Computed values

| Formula | Symmetry | Case | Theory | DOS near E$_F$ (about ±0.2 eV) [states/eV per atom] | Mean in-plane stress (negative in compression) [GPa] |
|---|---|---|---|---|---|
| TaRu$_5$Si$_4$ | P4/mmm | -1.5% (110) biaxial strain | r2SCAN+SOC | 0.329 | -6.388 |